Calculated properties

Ga1 La3 O1 (Pm-3m); GGA-PBEsol; density of states N(E) averaged over approximately E_F ± 0.2 eV 0.592 states/eV per atom; Hill-averaged shear modulus G_H 38.96 GPa; E_Hill 99.69 GPa; C11 145.8 GPa; C12 40.13 GPa; C44 31.72 GPa
YPtAu2 (I4/mmm); LDA; density of states N(E) averaged over approximately E_F ± 0.2 eV 0.352 states/eV per atom; average v_F 6.332 10⁵ m/s
Pt2AgB (R3m); HISS; density of states N(E) averaged over approximately E_F ± 0.2 eV 0.178 states/eV per atom; average v_F 8.701 10⁵ m/s
La1 Ni1 Pt1 Zn1 (R3m); HSE06; density of states N(E) averaged over approximately E_F ± 0.2 eV 0.378 states/eV per atom; average v_F 5.211 10⁵ m/s
Al1 Nb2 (I4/mmm); r2SCAN+SOC; density of states N(E) averaged over approximately E_F ± 0.2 eV 1.020 states/eV per atom; average v_F 2.804 10⁵ m/s
Cl1 Cs1 K1 O2 (Cm); HSE06; density of states N(E) averaged over approximately E_F ± 0.2 eV 0.865 states/eV per atom; Hill-averaged shear modulus G_H 4.68 GPa; E_Hill 12.76 GPa; polycrystalline Poisson's ratio ν (Hill average) 0.363; aggregate compressional wave velocity V_P 2.767 km s⁻¹; v_t (polycrystal) 1.282 km s⁻¹
B2 ZnMn; LAK; density of states N(E) averaged over approximately E_F ± 0.2 eV 0.393 states/eV per atom; average v_F 8.211 10⁵ m/s; spin polarisation near the Fermi level -30.54 %; maximum site-projected spin moment 4.006 μ_B [measured: Mn0.50Zn0.50 (alloy, β1, CsCl type, Pm-3m): ordered moment 3.4 μB (for Mn, canted, total Mn moment, neutron diffraction)]
Ta5Cu (Cmmm); LDA; density of states N(E) averaged over approximately E_F ± 0.2 eV 1.075 states/eV per atom
Ge1 Pb5 Sn2 (Pm); MVS; density of states N(E) averaged over approximately E_F ± 0.2 eV 0.105 states/eV per atom
CuSi (Immm), at 7.5 GPa; GGA-PBEsol; density of states N(E) averaged over approximately E_F ± 0.2 eV 0.249 states/eV per atom
Mg2Pd (I4/mcm); GGA-PBEsol (remark: doubtful); density of states N(E) averaged over approximately E_F ± 0.2 eV 0.259 states/eV per atom
C2 In1 Nb4 Zn1 (P-6m2); BEEF-vdW; density of states N(E) averaged over approximately E_F ± 0.2 eV 0.406 states/eV per atom
Cu1 Ga1 La1 Pd1 (R3m); HSE06; density of states N(E) averaged over approximately E_F ± 0.2 eV 0.574 states/eV per atom; average v_F 5.154 10⁵ m/s
FePd2Cu (P4/mmm), -0.75% uniaxial strain along [001]; GGA-PBEsol; density of states N(E) averaged over approximately E_F ± 0.2 eV 0.678 states/eV per atom; average v_F 4.405 10⁵ m/s; spin polarisation near the Fermi level -52.60 %; maximum site-projected spin moment 3.013 μ_B; E(ε) − E(0) 0.225 meV per atom; axial stress under uniaxial loading (tensile positive) -0.532 GPa
GeSnS2Te2 (P3m1), on the lattice of TiSnS2Te2; r2SCAN+D3(BJ); density of states N(E) averaged over approximately E_F ± 0.2 eV 0.363 states/eV per atom
Hg4 Se4 Sn1 Te1 (R3m); N12 (remark: doubtful); density of states N(E) averaged over approximately E_F ± 0.2 eV 0.279 states/eV per atom